Calculated properties

* Rh2Co3 (No. 166), (11-20) surface, 10.3 Å slab: r²SCAN theoretical electronic band gap 0.00 eV
* IrCu3Al6 (No. 156): PBEsol volume per atom 14.9 Å^3/atom
* CuSnSb2 (No. 122), (110) surface, 6.5 Å slab: r²SCAN surface formation energy 0.58 J/m²
* Cu2InAlS4 (I-42m), (100) surface, 5.4 Å film: PBEsol ionization energy 5.16 eV
* ReCl2Br2 (No. 71), S_Cl center, site fraction 1/12: TASK net μ_spin per cell 1.004 Bohr magnetons, highest spin moment of any atom 1.865 Bohr magnetons
* calcium nitride bromide (No. 166), (11-20) surface, 5.5 Å slab: HSE06@PBE theoretical minimum direct energy gap 1.502 eV
* YPdBC (No. 129): PBEsol N(E) within ~0.2 eV of EF 0.201 states/eV per atom, Hill shear modulus 83.70 GPa, E_Hill 215.2 GPa, stiffness matrix element C11 255.9 GPa, stiffness matrix element C12 121.0 GPa, stiffness matrix element C13 112.0 GPa
* MgLaPt (P31m), neutral N interstitial, 27-atom cell, from the pure elements: PBEsol formation energy -1.10 eV
* CaAsSe3 (No. 1), Si_As center (site 1 of 2), site fraction 1/6: LDA net μ_spin per cell 1 Bohr magnetons, highest spin moment of any atom 0.409 Bohr magnetons
* Li2BiSbTe4 (No. 10), neutral F_i center, 32-atom supercell, elemental reference states: LDA (remark: doubtful: it includes the strain energy of another functional's geometry) formation energy -2.73 eV
* Ti2Mn2Ir2GaSi (No. 115): PBEsol+DMFT largest long-lived d-shell local moment in the paramagnetic state 0.552 Bohr magnetons, largest instantaneous d-shell magnetic moment 1.897 Bohr magnetons
* SrPtNiGa2 (No. 129), neutral Sr_i center, simulation box of 30 atoms: r²SCAN N(E) within ~0.4 eV of EF 0.502 states/eV per atom
* Y2Ge5 (No. 59), (100) surface, 7.8 Å slab: r²SCAN average distance from each atom to its closest neighbor 2.627 Å, vertical distance between the film's topmost and bottommost nuclei 7.409 Å, minimum nearest-neighbour distance 2.467 Å
* C14 HfFe2 (P63/mmc), (10-10) surface, 4.2 Å film: r2SCAN+rVV10 workfunction 3.79 eV
* germanium disulfide (No. 137), Ta_Ge center, site fraction 1/8: HISS (remark: doubtful) theoretical max. energy gap near EF 0.876 eV, net μ_spin per cell 0.500 Bohr magnetons, highest spin moment of any atom 0.225 Bohr magnetons [experiment: undoped GeS2 (phase not stated): band gap 3.4 eV]
* CsCl-type LuCd (No. 221): r2SCAN+SOC volume per atom 24.1 Å^3/atom
* TiBi4 (No. 124): HSE06 (remark: doubtful: it includes the strain energy of another functional's geometry) formation energy from the elements -0.05 eV/atom
* Ag2Al2STe3 (No. 5): r²SCAN Debye temperature derived from elastic moduli 207.9 K
* silver aluminum sulfide (No. 156), Bi_S center (4-fold site), 12.5% Bi substitution: vdW-DF2 (remark: doubtful) net μ_spin per cell 0.355 Bohr magnetons, highest spin moment of any atom 0.092 Bohr magnetons
* SrMnNiAs2 (No. 119), (100) surface, 6.0 Å slab: SevenNet-l3i5 (machine-learned potential) surface formation energy 0.74 J/m²
* BaMgAgGe2 (No. 119), In_Ge center, site fraction 1/18: GAM (remark: doubtful: it includes the strain energy of another functional's geometry) ΔE_sub 0.27 eV
* Heusler TiCu2In (Fm-3m), neutral Ti-on-Cu antisite, 32-atom cell, from the pure elements: PET-OMat-S (machine-learned potential) formation energy 0.65 eV
* Ni6AgIn4Bi (No. 44): PBEsol N(E) within ~0.4 eV of EF 0.548 states/eV per atom
* MnAsS4 (No. 12): HSEsol theoretical electronic band gap 0.00 eV
* spinel CdRh2O4, neutral Rh_Cd center, simulation box of 28 atoms: HSEsol theoretical max. energy gap near EF 2.095 eV, theoretical E_LUMO − E_HOMO 2.095 eV, net μ_spin per cell 3 Bohr magnetons, highest spin moment of any atom 2.204 Bohr magnetons
* LiLuSe2 (R-3m): HISS stiffness matrix element C44 20.63 GPa, Poisson's ratio from the Hill-averaged bulk and shear moduli 0.239, longitudinal wave velocity of the polycrystalline aggregate 3.692 km/s, aggregate shear-wave velocity VS 2.163 km/s, Debye temperature derived from elastic moduli 254.1 K
* Pd2In3 (No. 164), (11-20) surface, 9.1 Å slab: WC N(E) within ~0.2 eV of EF 0.399 states/eV per atom
* La4Ge3 (No. 220), neutral V_Ge center, 28-atom cell, Ge-rich growth conditions: rSCAN (remark: doubtful: it includes the strain energy of another functional's geometry) formation energy 2.90 eV
* Ti2AlC MAX phase, Sc_Ti center, site fraction 1/16: HSE06 (remark: doubtful: it includes the strain energy of another functional's geometry) ΔE_sub 0.83 eV
* SrPdIn (No. 62), Pt_Pd center, site fraction 1/8: rev-vdW-DF2 (remark: doubtful: it includes the strain energy of another functional's geometry) ΔE_sub -0.41 eV
* ScRu2CoGa4 (No. 166), (11-20) surface, 6.4 Å slab: HSE06 (remark: doubtful: it includes the strain energy of another functional's geometry) surface formation energy 1.59 J/m²
* HgZn5S6 (No. 156), neutral V_Zn center (site 3 of 5), simulation box of 36 atoms: r²SCAN mean outward displacement of first-shell atoms from the defect site -0.004 Å, max. displacement of host atoms 0.098 Å